Calculated properties

PBE run on HfSiCSn (P3m1) finished: ρ_calc = 7.369 g/cm³, average nearest-neighbor distance ⟨dNN⟩ = 2.140 Å, length of lattice vector a = 3.348 Å, c-axis length = 7.832 Å, average of the 4 shortest interatomic distances from the Hf site = 2.859 Å
r2SCAN run on CoSiV (F-43m, no. 216), +2% (001) biaxial strain finished: ρ_calc = 5.735 g/cm³, average nearest-neighbor distance ⟨dNN⟩ = 2.350 Å, shortest Si–X distance (X in the first shell) = 2.350 Å, maximum first-shell Si–neighbour separation r_max = 2.350 Å, εzz (z normal to the (001) plane) = -1.425 %
PBEsol run on Al4O2SeTe (Fmm2, no. 42) finished: ρ_calc = 3.213 g/cm³, average nearest-neighbor distance ⟨dNN⟩ = 2.159 Å, length of lattice vector a = 5.510 Å, unit cell dimension b = 10.45 Å, c-axis length = 12.44 Å, average of the 2 shortest interatomic distances from the O site = 1.807 Å
PBEsol run on Al4As3P (P-43m, no. 215), -2% uniaxial deformation along [001] finished: ρ_calc = 3.411 g/cm³, average nearest-neighbor distance ⟨dNN⟩ = 2.410 Å, shortest Al–X distance (X in the first shell) = 2.389 Å, maximum first-shell Al–neighbour separation r_max = 2.447 Å, average strain perpendicular to the loading direction = 0.692 %
PBE run on BaNbAsO6 (P312) finished: ρ_calc = 4.903 g/cm³, average nearest-neighbor distance ⟨dNN⟩ = 1.986 Å, length of lattice vector a = 5.223 Å, c-axis length = 5.750 Å, average of the 6 shortest interatomic distances from the Ba site = 2.722 Å
r2SCAN+rVV10 run on CdCu2MgO4 (P4mm, no. 99) finished: ρ_calc = 5.370 g/cm³, average nearest-neighbor distance ⟨dNN⟩ = 1.987 Å, length of lattice vector a = 3.893 Å, c-axis length = 6.688 Å, average of the 4 shortest interatomic distances from the Cu site = 1.960 Å
r2SCAN+D3(BJ) run on AuBiH4 (Cmmm, no. 65) finished: ρ_calc = 8.975 g/cm³, average nearest-neighbor distance ⟨dNN⟩ = 1.854 Å, length of lattice vector a = 6.556 Å, unit cell dimension b = 7.375 Å, c-axis length = 3.138 Å, mean first-shell distance ⟨R⟩ for the H site = 2.049 Å
PBEsol run on Al4Zn (Ccce, no. 68) finished: ρ_calc = 3.299 g/cm³, average nearest-neighbor distance ⟨dNN⟩ = 2.528 Å, length of lattice vector a = 5.631 Å, unit cell dimension b = 11.24 Å, c-axis length = 5.515 Å, average of the 8 shortest interatomic distances from the Zn site = 2.572 Å